Computed values

Formula  Case  Functional  Remark  d(Mo-H), q = 0 [angstrom]  ω_e of the Mo-H stretch, charge state 0 [1/cm]  Anharmonic Mo-H stretch wavenumber, charge state 0 [1/cm]  Harmonic ν(Mo-D) at q = 0 [1/cm]  Anharmonic Mo-deuterium stretching vibrational frequency in the 0 charge state [1/cm]
V_S + 2H defect close to the a-SiO2/1L-MoS2 interface  1.5 Å into the monolayer MoS2 from interface 1  r2SCAN+rVV10  one site in one model; this method missed its lab check  1.686  1886  1821  1341  1308